When a surface O atom (bonded to H and 2 Al, and to Al of the adsorbate; donating 2 H bonds to O; 0.1 Å above the adsorbate-free surface's top heavy atom) beside the adsorbed product of the step O-AlMe2* + O3 → O-AlMe(OOOMe)* (earlier: AlMe3 monomer binds at O-H and loses Me as CH4) on hydroxyl-terminated α-Al$_{2}$O$_{3}$(0001) at a bridging OH coverage of 15.3 nm⁻² (areal coverage of 0.73 per square nanometer) is calculated with r2SCAN on r2SCAN+rVV10 geometries (remark: the product may have lower forms), the ground-state Bader charge of O is -1.55 e and the Bader charge of O with the core hole (hole charge included) is -0.98 e. We ran DD-PBE0 on HSE06 geometries on Al replacing Si in α-quartz silicon(IV) oxide (charge 0, spin 1/2, about C1 symmetry, nucleus: O with 1 Si at 1.60 Å and 1 Al at 1.71 Å, 2.67 Å from the atom with the most spin) (remark: HSE06, which gave the structure, may spread the hole too far; the sign means little, as η is near 1) and found that its e²qQ/h for ¹⁷O is -3.80 MHz. We ran transition-state theory on HSE06-D3(BJ)//r2SCAN+rVV10 on the reaction [C4H9S]* + Hf(NMe2)4 → NMe2* + [C4H9S]Hf(NMe2)3 (Hf(NMe2)4 = tetrakis(dimethylamido)hafnium) at a full inhibitor layer of butanethiol (bound by BuSH + OH* → C4H9S* + H2O; 5.7 per nm²), less one molecule per cell, on native cobalt oxide, modelled as wurtzite CoO(0001) with 5.7 bridging OH/nm² (1.40 nm² surface unit cell, gas-phase pressure of 10 Pa) (remark: not checked against measurements; from a constrained structure, not a true saddle; the final products' energy is unknown; with estimated vibrations) and found that its log10 of the net rate per site in s⁻¹ at 150 °C, for this reaction in the absence of competing ones is -61.6, its log10 of the net rate per site in s⁻¹ at 250 °C, for this reaction in the absence of competing ones is -50.9 and its log10 of the net rate per site in s⁻¹ at 350 °C, for this reaction in the absence of competing ones is -43.5. When *CH$_{2}$NH$_{2}$ → *CH$_{2}$ + *NH$_{2}$ on the Al-terminated (110) facet of Al$_{3}$Ta is calculated with harmonic transition-state theory on rev-vdW-DF2 (remark: this method missed its lab check on barriers), the log10 of the rate constant of the forward reaction in s⁻¹ at 200 °C is -1.3, the log10 of the rate constant of the forward reaction in s⁻¹ at 300 °C is 1.4, the log10 of the rate constant of the forward reaction in s⁻¹ at 400 °C is 3.3 and the log10 of the site-normalized backward rate constant in s⁻¹ at unit coverages, 300 °C is -5.4. We ran DFT-r2SCAN on oxygen vacancy in amorphous In–Ga–Zn–O (In:Ga:Zn = 1:3:6) (mean of O bonded to 1 Ga and 2 Zn) (remark: a learned potential made the glass; not checked against measurements) and found that its relative site energy versus the average O site (q = +2) is 0.03 eV. We ran optB88-vdW//rev-vdW-DF2 on the reaction CHNH* → HCN* + H* on Si-terminated Mo3Si(110) (remark: not checked against measurements) and found that its energy change of the surface reaction, each species adsorbed on its own is 0.38 eV. When a Si dangling bond (backed by three Si) near the interface of Hf0.5Zr0.5O2/SiO2 on Si(001) (0.6 Å into the Si from interface 1, the upper (001) face of Si against SiO2) is calculated with DFT-HSE06 (remark: one site in one model; this method missed its lab check), the A$_{iso}$(29Si) of the atom with the highest spin population, q = 0 is -263.7 MHz. We ran scalar-relativistic r2SCAN on an isolated neutral Na–Tc atom pair (classical trajectories on the repulsive branch of the lowest potential curve found, Na impinging on stationary Tc, laboratory impact energy) (remark: not checked against measurements) and found that its nuclear stopping cross-section S$_{n}$(E) at E = 123 eV is 130 eV Å², its nuclear stopping cross-section S$_{n}$(E) at E = 370 eV is 221 eV Å², its nuclear stopping cross-section S$_{n}$(E) at E = 1235 eV is 365 eV Å² and its nuclear stopping cross-section S$_{n}$(E) at E = 3704 eV is 516 eV Å². We ran DFT-r2SCAN on polar orthorhombic (space group No. 29) HfO$_{2}$ with Si on 3.12% of cation sites and uncompensated V_O on 3.12% of the O sublattice (zero stress, single Hf$_{31}$SiO$_{62}$ SQS cell, homogeneous polarization switching with polar and spacer layers interchanged) (remark: the same calculation in r2SCAN+rVV10 missed its lab check; real films switch at far lower fields) and found that its theoretical intrinsic coercivity from the steepest slope of the polarization-reversal path, forward is 17.4 MV/cm and its E$_{c}$,int from the path's maximum slope, backward direction is 10.5 MV/cm. We ran DFT-r2SCAN on an O vacancy in amorphous In-Zn oxide (In:Zn = 1:3) (mean over O sites bonded to 2 In + 2 Zn) (remark: a learned potential made the glass; not checked against measurements) and found that its relative site energy versus the average O site (q = +2) is 0.10 eV. We ran r2SCAN on PBEsol geometries on Ru$_{80}$B$_{20}$ (amorphous) (melt-and-quench method) (remark: a learned potential made the glass) and found that its electronic DOS N(ε$_{F}$) per atom is 0.83 states/(eV atom). We ran rev-vdW-DF2 on Ti(CH3CH(CH2)CH3)Cl3 adsorbed on Al-terminated γ-TiAl(110) and found that its maximum Ti-Cl bond length within the adsorbate is 2.50 angstrom. We ran r2SCAN with semicore states on a Ga atom (bonded to 4 O at 1.83 to 1.90 Å) (the higher in coupling of 2 such) in non-crystalline In-Ga oxide of metal composition In:Ga = 1:1 (no defects, quench #3) (remark: such values missed their lab check; a learned potential made the glass) and found that its ⁷¹Ga C_Q is 18.6 MHz. When m-Hf$_{0.25}$Zr$_{0.75}$O$_{2}$ (space group P21/c) with uncompensated oxygen vacancies at 1.56% of oxygen sites (σ = 0, single SQS configuration, Zr$_{24}$Hf$_{8}$O$_{63}$) is calculated with DFT-PBEsol (remark: not checked against measurements), the energy referenced to the polar Pca21 structure is -47.9 meV per formula unit. When the Si primary knock-on atom (PKA) in cubic elemental silicon (space group Fd-3m) (144-atom simulation box at 0 K, 4 bonded Si neighbours, knock-on along [-0.04 -0.73 1] at 35° to the direction towards one of them, Si atom 3.8 Å forward along the recoil axis and 0.6 Å off it) is calculated with r2SCAN molecular dynamics, the peak displacement of the struck atom (6.91 eV recoil) is 1.63 angstrom, the peak displacement of the struck atom (8.29 eV recoil) is 2.05 angstrom, the peak displacement of the struck atom (9.95 eV recoil) is 2.47 angstrom, the peak displacement of the struck atom (11.9 eV recoil) is 2.80 angstrom, the peak displacement of the struck atom (14.3 eV recoil) is 3.09 angstrom and the peak displacement of the struck atom (17.2 eV recoil) is 3.40 angstrom. We ran rev-vdW-DF2 on the loss of one H atom from adsorbed CH$_{3}$N(C)CH$_{2}$ to the W(110) surface, leaving CH$_{3}$N(C)CH* and H* and found that its d$_{TS}$(C-H), breaking bond is 1.53 angstrom, its magnitude of the TS imaginary frequency with the slab atoms held fixed is 1014 1/cm, its net Bader charge on the adsorbate in the activated complex is -1.39 e and its ΔE$_{ZPE}$‡ for the forward reaction is -0.15 eV.